Computed values

AgSbP2S6 in No. 4
functional: r2SCAN+rVV10
magnetic moment per atom: 0.00 Bohr magnetons per atom

HfMo2O8 in I-4m2
functional: r2SCAN
magnetic moment per atom: 0.00 Bohr magnetons per atom

Bi2OS2 in No. 129
functional: r2SCAN+rVV10
magnetic moment per atom: 0.00 Bohr magnetons per atom

VTc4FeGe2 in No. 123
functional: PBE
magnetic moment per atom: 0.00 Bohr magnetons per atom

Ge2SCl2 in No. 63
functional: r2SCAN+rVV10
magnetic moment per atom: 0.00 Bohr magnetons per atom

NO3Br in P21
functional: r2SCAN+D4
magnetic moment per atom: 0.00 Bohr magnetons per atom

Hg2CrO4 in P2/c
functional: r2SCAN+rVV10
magnetic moment per atom: 0.00 Bohr magnetons per atom

LiBeAlF6 in No. 1
functional: r2SCAN
magnetic moment per atom: 0.00 Bohr magnetons per atom

rubidium germanium bromide in No. 148
functional: r2SCAN+rVV10
magnetic moment per atom: 0.00 Bohr magnetons per atom

Dy2Pd3PbBi in R3m
functional: r2SCAN
remark: 4f moments left out
magnetic moment per atom: 0.00 Bohr magnetons per atom

TlPbF3 in R3c
functional: HSE06
magnetic moment per atom: 0.00 Bohr magnetons per atom

tetragonal gamma-lithium aluminate
functional: r2SCAN+rVV10
magnetic moment per atom: 0.00 Bohr magnetons per atom